Tl2PdF6 in Fm-3m was studied in hybrid DFT (HSE06), where its calculated minimum direct energy gap equals 3.07 eV.